Computed values

* ordered PbS0.75Te0.25 (space group Amm2, no. 38): PET-MAD-S 1.6 (machine-learned potential) energy of formation -0.62 eV per atom